Computed values

rock-salt magnesium oxide, Pd_{Mg} center, charge +1, spin 1/2, about D4h symmetry, nucleus: Pd with 6 O at 2.05 to 2.21 Å, part of the defect and with the most spin / HSE (remark: transition-metal guests' couplings missed their lab check; the orbital term is left out, and may be large) / ¹⁰⁵Pd axial hyperfine constant b (with A∥ = a + 2b) -37.2 MHz
rutile tin dioxide in P4_2/mnm, N_{O}-N_{O} associate, charge +2, spin 1, about C1 symmetry, nucleus: Sn with 5 O at 2.00 to 2.06 Å and 1 N at 2.26 Å, 3.17 Å from the atom with the most spin / PBEsol on HSE06 geometries / spin-up minus spin-down electron count in the atom's Voronoi cell 0.033 electrons
rutile (titanium dioxide), Co_{Ti} center, charge +2, spin 3/2, about Cs symmetry, nucleus: Co with 6 O at 1.81 to 1.91 Å, part of the defect, 1.83 Å from the atom with the most spin / HSE (remark: transition-metal guests' couplings missed their lab check; a lower, rearranged state exists; the orbital term is left out, and may be large) / principal component of A(⁵⁹Co) with the smallest absolute value -29.4 MHz / ⁵⁹Co principal hyperfine coupling constant (second largest in magnitude) -58.2 MHz / cobalt-59 hyperfine interaction tensor eigenvalue of greatest magnitude -89.8 MHz / core-polarization contribution to the isotropic hyperfine coupling of ⁵⁹Co -25.2 MHz
Rh(acac)(CO)2* → Rh(CO)2* + acac* on Rh(111) with 15.9 Zn per nm² preadsorbed, 1.57 nm² cell, acac: acetylacetonate / optB88-vdW//rev-vdW-DF2 (remark: the same calculation in rev-vdW-DF2 missed its lab check on clean surfaces' barriers; the saddle is mainly another motion than the bond's breaking; it binds differently on the clean surface) / ETS(covered) − ETS(clean), both relative to the gas phase 1.45 eV
bare β-Si3N4 (0001) surface, N atom (bonded to 2 C and Si) of intact adsorbed SiH(NMe2)3, coverage = 0.67/nm2 / HSE06 ΔSCF on r2SCAN+rVV10 geometries (remark: not checked against measurements; the surface is metastable, as it has a lower form; at best metastable, as a reacted form is lower) / N 1s core-level shift relative to N bonded to 2 C and Si in gas-phase SiH(NMe2)3 1.05 eV
near-interface Si dangling bond (back bonds: 2 Si, 1 O) in HfO2 on Si(001), 0.6 Å into the Si from interface 2, the lower (001) face of Si against HfO2, total charge 0, reaction: Si• + H2O → Si-OH + H / r2SCAN+rVV10 (remark: one path at one site in one model; the released atom ends up bonded, not free; more than one step, with one saddle converged; not checked against measurements) / ETS − E(DB⁰) − E(H2O, gas) 0.18 eV
atomic nitrogen on Ir(111) at a preadsorbed hfac coverage of 1.9 nm⁻², 1.61 nm² cell, hfac: hexafluoroacetylacetonate / rev-vdW-DF2 (remark: this method missed its lab check on clean surfaces) / formation energy relative to NH3(g) and H2(g) 0.59 eV
hydroxylated α-Al2O3(1-102) (4.1 terminal OH/nm², 4.1 bridging OH/nm²), S atom (bonded to H and C, and to Al of the surface; accepting an H bond from O, donating an H bond to O) of intact adsorbed EtSH, coverage = 0.82/nm2 / r2SCAN+rVV10 (remark: at best metastable, as a reacted form is lower) / length of the S–H bond 1.46 Å / length of the S–C bond 1.83 Å / bond length between adsorbate S and surface Al 2.44 Å / H-bond distance as acceptor, measured to the H on the donor O 2.40 Å / hydrogen-bond distance from the donated H to the O acceptor 1.43 Å / height above the topmost non-hydrogen atom of the adsorbate-free surface 0.7 Å
bare platinum (111) substrate, band of the Mo-Cl stretch of Cl bonded to Mo (one mode per cell) at the reacting site after the step MoO2Cl2 → MoO2Cl* + Cl*, 1.1 nm² surface cell / r2SCAN+rVV10 (remark: such values missed their lab check in r2SCAN+rVV10; the product may have lower forms) / ν̃_harm 413 cm⁻¹
wurtzite indium nitride in P6_3mc, La_{In} center, direction-averaged, at a neutral defect density of 1e20 cm^-3 / PBEsol (partly with r2SCAN force constants) + T-matrix and Boltzmann transport (remark: the same calculation in r2SCAN missed its lab check; the host's gap nearly or wholly closes in this functional) / lattice contribution to the thermal conductivity at 200 K 90.6 W/(m K) / lattice contribution to the thermal conductivity at 400 K 49.8 W/(m K) / lattice contribution to the thermal conductivity at 600 K 33.5 W/(m K)
unmodified RuO2 (110) surface, ordered monolayer of the sulfonic acid C8H18O3S (R-SO3H → RSO3* + H*, R = octyl, H* on a surface anion), packing density 3.4 molecules/nm², 2 per supercell / r2SCAN+rVV10 on rev-vdW-DF2 geometries (remark: not checked against measurements; r2SCAN+rVV10's magnetism here may be an artefact) / work function of the bare surface 5.61 eV
6-layer stack of BN in Ab Bc Ab Bc Ca Ab stacking, stacking notation starts at the bottom, capitals mark anions / HSE06 on r2SCAN+rVV10 geometries (remark: not checked against measurements) / site-averaged electrostatic potential difference φ_2 − φ_1 (layers indexed bottom to top) 130.7 mV / site-averaged electrostatic potential difference φ_3 − φ_2 (layers indexed bottom to top) -109.8 mV / site-averaged electrostatic potential difference φ_4 − φ_3 (layers indexed bottom to top) 115.6 mV / site-averaged electrostatic potential difference φ_5 − φ_4 (layers indexed bottom to top) 116.6 mV / site-averaged electrostatic potential difference φ_6 − φ_5 (layers indexed bottom to top) 90.0 mV
GaSb (F-43m) with Zn on 6.25% of the Ga sites (1.1×10²¹ cm⁻³), periodic array of neutral dopants, at the undoped r2SCAN+rVV10 lattice, no spin-orbit coupling / TASK on r2SCAN geometries (remark: not checked against measurements) / no. of itinerant holes per dopant atom 1
near-interface Si dangling bond (back bonds: 2 Si, 1 O) in HfSiO4 on Si(001), 0.7 Å into the Si from interface 1, the upper (001) face of Si against HfSiO4, total charge 0, reaction: Si• + HF → Si-F + H / RPBE (remark: one path at one site in one model; the released atom ends up bonded, not free; not checked against measurements) / Ea (forward) 0.80 eV / reverse barrier 1.50 eV / energy of the final state relative to the initial state -0.70 eV
amorphous Ga-Zn oxide (Ga:Zn = 2:1), Zn atom (bonded to 4 O; 3.89 Å from the defect) at an O vacancy (charge 0; the missing O was bonded to 2 Ga and 1 Zn; nearest metals Ga at 1.5 Å, Ga at 1.6 Å, Zn at 1.6 Å, Zn at 3.7 Å and Ga at 3.8 Å) / r²SCAN (remark: such values missed their lab check; a learned potential made the glass) / nuclear quadrupole coupling constant C_Q of ⁶⁷Zn 36.5 MHz / quadrupolar asymmetry parameter ηQ 0.36
diamond (Fd-3m) with B on 3.12% of the C sites (5.5×10²¹ cm⁻³), periodic array of neutral dopants, at the undoped r2SCAN lattice, no spin-orbit coupling / TASK on r2SCAN geometries (remark: the same calculation in HSE06 missed its lab check) / rigid-band m*_opt of the dopant-free host at matched hole concentration 0.499 m₀ / unscreened plasma energy Ep for an equal density of holes in the frozen band structure of the undoped crystal 3.91 eV
intermediate minimum on the potential energy surface for the gas-phase ligand exchange WH2(O)Cl2 + BH3 → WH3(O)Cl + BH2Cl, singlet, with both the reactant and the product bonds / PBE0-D3(BJ)//ωB97X-D3(BJ) (remark: not checked against measurements) / enthalpy minus the summed enthalpies of the isolated reactants, all at 298 K -101.6 kJ/mol
the reaction N(CH3)2* → CH3NCH2* + H* on Si-terminated Mo3Si(110) precovered with 11.8 Si per nm², 1.35 nm² cell / harmonic transition-state theory on r2SCAN+rVV10//rev-vdW-DF2 (remark: the same calculation in rev-vdW-DF2 missed its lab check on clean surfaces' barriers; the surface itself rearranges; the barrier may be too low, as DFT didn't follow the whole path) / log10 of the rate constant of the forward reaction in s⁻¹ at 200 °C -3.3 / log10 of the rate constant of the forward reaction in s⁻¹ at 300 °C -0.5 / log10 of the rate constant of the forward reaction in s⁻¹ at 400 °C 1.4 / log10 of the reverse rate coefficient in s⁻¹ per surface site at 300 °C, for unit coverages of the reacting species -1.0
amorphous In-Ga mixed oxide with a molar In-to-Ga ratio of 2:1, O atom (bonded to 1 In and 2 Ga at 1.82 to 2.06 Å), quenched sample no. 6, free of defects / HSE06 on r2SCAN geometries (remark: such values missed their lab check; a learned potential made the glass) / ¹⁷O C_Q 5.20 MHz
amorphous Ga-Zn mixed oxide with a molar Ga-to-Zn ratio of 1:2, O atom (neighbours Zn at 1.87 Å (which has 3 O), Zn at 2.01 Å (4 O), Zn at 2.03 Å (3 O), Zn at 2.03 Å (5 O); 2.61 Å from the defect) at an O vacancy holding one H (charge +1; as H on metal; the missing O was bonded to 4 Zn; nearest metals Zn at 1.7 Å, Zn at 1.9 Å, Zn at 2.1 Å, Zn at 2.4 Å and Zn at 3.4 Å) / LAK on r2SCAN geometries (remark: such values missed their lab check; a learned potential made the glass) / ¹⁷O C_Q -3.15 MHz / quadrupolar asymmetry parameter ηQ 0.61
second intermediate in the aqueous cleavage of the Si-H bond of Si(OH)3-H by water (helped by NH3), 3 further explicit waters, etchant at 1 mol/L, associative path; at this point: with the bond broken and a new group on the center / B3LYP-D4/C-PCM / Si–H_LG distance (LG: leaving group) 3.418 Å
Al(111) with Ag in a quarter of its top layer / r2SCAN+rVV10 (remark: the added element's arrangement is assumed) / Ed − EF (outermost-layer Ag atoms) -5.30 eV
InGaZnO4 (amorphous, quench rate = 270 K/ps), H atom (neighbours Zn at 1.68 Å (which has 3 O), In at 2.10 Å (5 O); nearest O at 2.57 and 2.72 Å; H at 1.61 Å) at two interstitial H from a split H2 (charge 0; as one H on metal and a hydroxyl; the metals nearest to either H are Zn at 1.7 Å, In at 2.1 Å, Zn at 2.5 Å, Zn at 2.5 Å and In at 2.7 Å) / HSE06 on r2SCAN geometries (remark: such values missed their lab check, which had only other elements; a learned potential made the glass) / ²H quadrupole coupling C_Q (eQV_zz/h) 0.051 MHz / quadrupolar asymmetry parameter ηQ 0.40
bare molybdenum (110) substrate, band of the symmetric stretch of H bonded to Mo and Si (mixed with the antisymmetric stretch of H bonded to Mo and Si; 2 modes per cell) at the reacting site before the step Cl* + SiH3* → SiH3Cl (earlier: SiH3Cl dissociates at its bond to Cl), 1.1 nm² surface cell / r2SCAN+rVV10 / proportion of the band due to the named motion 67 %